Computed values

[r²SCAN] Ca2Ni3B6 [Cmmm]: plasma energy = 3.53 eV, root-mean-square Fermi velocity = 4.33 ×10⁵ m/s, ρ0λ product = 18.4 ×10⁻¹⁶ Ω m², minimum plasma frequency = 2.98 eV, largest intraband plasma frequency = 3.96 eV, best-axis ρλ = 14.9 ×10⁻¹⁶ Ω m²
[r2SCAN+rVV10] BaErCuSe3 [Cmcm]: single-crystal elastic constant C11 = 115 GPa, single-crystal elastic constant C12 = 38.2 GPa, single-crystal elastic constant C13 = 22.4 GPa, single-crystal elastic constant C22 = 79.7 GPa, single-crystal elastic constant C23 = 33.3 GPa, single-crystal elastic constant C33 = 117 GPa
[r²SCAN] IrF4 (iridium tetrafluoride) [P2_12_12_1]: atomic volume = 12.5 A^3/atom
[r²SCAN] V2Rh9Ir [P4/mmm]: optical dielectric constant (real part, 633 nm) = -22, absorptive part ε2 of the complex permittivity for 633 nm light = 52
[r2SCAN+rVV10] Cs2Hg2GeBr4 [I4/mmm]: magnitude of e²qQ/h at the Ge site = 51.1 MHz, highest-frequency Ge NQR line = 8.51 MHz, Vzz(Br) = 17.8 ×10²¹ V/m², bromine electric field gradient (EFG) asymmetry parameter = 0.01, magnitude of e²qQ/h at the Br site = 133 MHz, highest-frequency Br NQR line = 66.4 MHz
[r2SCAN+rVV10] CuMgCl4 [P2_1/c]: atomic volume = 21.2 A^3/atom
[r²SCAN] ZrTi2Ni3PdAs4 [Pm] (remark: metallic, and in good metals electrons carry most of the heat): Pugh's ratio B/G = 2.22, longitudinal sound velocity = 5.57 km/s, transverse elastic wave velocity vt = 2.95 km/s, average acoustic velocity = 3.30 km/s, Debye temperature TD = 393 K, theoretical minimum κL = 1.0 W m-1 K-1
[r²SCAN] Zr2Fe3Ge [P6_3/mmc]: closest Fe–Fe contact distance = 2.44 Å, shortest Fe–Ge distance = 2.56 Å, shortest Zr–Fe distance = 2.94 Å
[r²SCAN] Fe3Ni [P4/mmm]: imaginary part of the interband dielectric function at 3 eV = 15, imaginary part of the interband dielectric function at 5 eV = 6.0
[r2SCAN+rVV10] SrCaRhZn [R3m] (remark: metallic, and in good metals electrons carry most of the heat): Pugh's ratio B/G = 2.62, longitudinal sound velocity = 3.30 km/s, transverse elastic wave velocity vt = 1.66 km/s, average acoustic velocity = 1.86 km/s, Debye temperature TD = 179 K, theoretical minimum κL = 0.39 W m-1 K-1
[r²SCAN] GaBr2 [Pnna]: r2SCAN band gap without spin-orbit coupling = 3.15 eV
[r²SCAN] yavapaiite-type BaGe(PO4)2 [C2/m]: single-crystal elastic constant C46 = -2.9 GPa